Calculated properties

## the third transition state in the aqueous cleavage of the Zr-O bond of Zr(OH)3-OZr(OH)3 (a cluster model of ZrO2) by two HF, 3 further explicit waters, etchant at 1 mol/L, its parts already together, a path on which the metal first binds the new group; at this point: Zr-F forms
B3LYP-D4/C-PCM results
length of the Zr–O bond to the leaving group: 2.136 angstrom
unsigned wavenumber of the imaginary mode: 109 cm^-1
Zr-F distance (forming bond): 2.857 angstrom
angle between the incoming and leaving groups at the reaction center: 68 °

## wurtzite GaN (P63mc), interstitial Rh, charge +1, spin 1, about C3v symmetry, nucleus: N with 4 Ga at 1.94 to 2.05 Å and 1 Rh at 2.42 Å, 2.42 Å from the atom with the most spin, mean of 3 alike
DD-PBE0 on HSE06 geometries results
isotropic part of the nitrogen-14 hyperfine tensor: 18.9 MHz
axial part b of the ¹⁴N hyperfine interaction (A∥ = a_iso + 2b): 2.41 MHz
¹⁴N nuclear quadrupole coupling constant: -0.58 MHz
spin-up minus spin-down electron count in the atom's Voronoi cell: 0.093 electrons

## amorphous Ga-Zn-O with Ga:Zn = 1:2, O atom (bonded to 3 Zn at 1.86 to 1.91 Å), defect-free, quenched sample 5
LAK on r2SCAN geometries results
remark: such values missed their lab check; a learned potential made the glass
¹⁷O QCC (C_Q): 4.28 MHz

## rutile tin(IV) oxide (P4_2/mnm), Cr(Sn) defect, charge 0, spin 1, about D2h symmetry, nucleus: O with 1 Cr at 1.93 Å and 2 Sn at 2.11 Å, 1.93 Å from the atom with the most spin, mean of 2 alike
PBEsol on HSE06 geometries results
Fermi contact hyperfine coupling a_iso of ¹⁷O: 3.75 MHz
electron–nuclear dipolar coupling constant T for ¹⁷O (A∥ = A_iso + 2T): 2.73 MHz
nuclear quadrupole coupling constant of ¹⁷O: 4.50 MHz
spin-up minus spin-down electron count in the atom's Voronoi cell: -0.035 electrons

## beta-gallium sesquioxide, N(O)–V(O) pair, on the O site with 4 Ga neighbours at a mean 2.01 Å and the O site with 3 Ga neighbours at a mean 1.87 Å, net spin 1 μB at charge +2 and 0 μB at charge +1, in a metastable form at charge +1
HISS results
remark: the host also self-traps holes; such values missed their lab check
vertical emission energy for radiative hole capture at charge state +1: 1.80 eV
Franck-Condon photoionization energy for hole release from charge +2: 4.20 eV

## bare Re(0001), ordered monolayer of the thiol C4H10S (R-SH → RS* + ½ H2, R = butyl), 4.36 molecules per nm², 2 per cell
rev-vdW-DF2 results
remark: this kind of calculation missed its lab check
height of the monolayer's topmost atom above that of the uncoated surface, excluding hydrogen atoms: 5.9 angstrom

## B diffusion along the Σ11 (113)[1-10] symmetric tilt grain boundary in bcc W
DFT-r2SCAN results
remark: this method missed its lab check
boron interstitial migration energy in the [1-10] direction: 2.32 eV
boron interstitial migration energy in the [33-2] direction: 5.62 eV

## V_O with added S near the a-Al2O3/a-InGaZn4O7 interface, 0.2 Å into the amorphous Al2O3 from interface 1
HISS results
remark: one site in one model; the passivant doesn't stay bonded at the defect; includes a wider rearrangement of the stack; the same calculation in HSE06 missed its lab check
thermodynamic transition level ε(+6/0) relative to the valence band maximum of amorphous InGaZn4O7: 1.91 eV

## bare NiSi(010), in the setting Pnma, whose b is the shortest axis, surface Ni atom (bonded to 4 Si, and to Cl of the adsorbate; 0.1 Å above the adsorbate-free surface's top heavy atom) beside intact adsorbed WCl5, coverage 0.89 per nm²
r2SCAN on r2SCAN+rVV10 geometries results
remark: the thin slab distorts; the surface is metastable, as it has a lower form; at best metastable, as a reacted form is lower
Bader effective charge of nickel in the ground state: -0.32 e
Bader charge on Ni in the core-hole state, including the charge of the hole: 0.05 e

## initially bare Si0.5Ge0.5(100), with buckled dimers (p(2×2)), after adsorbing 9.8 H per nm², removal of one surface atom as SiH2(g), 1.23 nm² cell
r2SCAN+rVV10 results
remark: not checked against measurements; a rebuilt layer, which a real surface needn't reach; an upper bound; one random arrangement of the alloy
E_rem, lowest value among the sites found, any ligands sourced from the surface: 4.45 eV

## amorphous indium gallium zinc oxide with an atomic ratio of In:Ga:Zn = 1:3:2, Ga atom (neighbours O at 1.82, 1.82, 1.84 and 1.93 Å; nearest metal Zn at 2.82 Å; 3.68 Å from the defect) at an O vacancy (charge +2; the missing O was bonded to 1 In, 1 Ga and 2 Zn; nearest metals Ga at 2.0 Å, Zn at 2.1 Å, Zn at 2.5 Å, In at 2.7 Å and Ga at 3.5 Å)
LAK on r2SCAN geometries results
remark: such values missed their lab check; a learned potential made the glass; includes a lasting rearrangement of the glass; the sign means little, as η is near 1
⁷¹Ga QCC (C_Q): 13.0 MHz
EFG asymmetry parameter η: 0.93

## gaseous MnEt(CO)5, name: pentacarbonyl(ethyl)manganese
G0W0@ωB97X-D3(BJ)//ωB97X-D3(BJ) results
remark: not checked against measurements
ionization energy of occupied level 19, counted from the highest, degenerate levels grouped: 35.0 eV